{"compound": "Sc4Zr2Al2SiC", "space_group": "I4/mmm", "method": "PBEsol", "density of states within about 0.2 eV of the Fermi energy [states/eV per atom]": 0.469}
{"compound": "C12Cl8N4S2", "space_group": "C2/m", "method": "SevenNet-l3i5 (machine-learned potential)", "remark": "doubtful: it includes the strain energy of another functional's geometry", "heat of formation [eV atom⁻¹]": 0.23}
{"compound": "Pd6AuCu2Sn3", "space_group": "Pmmm", "method": "r²SCAN", "average volume per atom [A^3/atom]": 15.9}
{"compound": "La3Pd4Cu4", "space_group": "Immm", "system": "+1.5% uniaxial strain along [100]", "method": "r²SCAN", "average volume per atom [A^3/atom]": 19.5}